Calculated properties

KAgSe (No. 194) by LDA (remark: doubtful: it includes the strain energy of another functional's geometry) → formation energy per atom -0.6 eV atom⁻¹
In2Al4P3Sb3 (No. 156) by PBEsol → cell volume per atom 26 Å³/atom